DD-PBE0 on HSE06 geometries predicts that a defect pair of the Zn vacancy and Zn-site Cu (VZn–CuZn) in wurtzite ZnO (charge 0, spin 3/2, about C1 symmetry) (remark: sensitive to the k-mesh) has a net spin on all the Cu atoms of 0.97 electrons, a net spin on all the O atoms of 1.98 electrons and a net spin on all the Zn atoms of 0.05 electrons.
PBEsol on HSE06 geometries predicts that Hf-site Cu (CuHf) in monoclinic HfO₂ (charge -1, spin 1, about C1 symmetry) (remark: the ground state is unsure) has a net spin on all the Cu atoms of 0.89 electrons, a net spin on all the Hf atoms of 0.02 electrons and a net spin on all the O atoms of 1.09 electrons.
DD-PBE0 on HSE06 geometries gives substitutional Cu (CuSi) in c-Si (charge -2, spin 1/2, about Cs symmetry) a net spin on all the Cu atoms of 0.20 electrons and a net spin on all the Si atoms of 0.80 electrons.
HSE06 predicts that Zr-site Cu (CuZr) in monoclinic ZrO₂ (P2₁/c, monoclinic) (charge -2, spin 1/2, about C1 symmetry) has a net spin on all the Cu atoms of 0.74 electrons, a net spin on all the O atoms of 0.24 electrons and a net spin on all the Zr atoms of 0.01 electrons.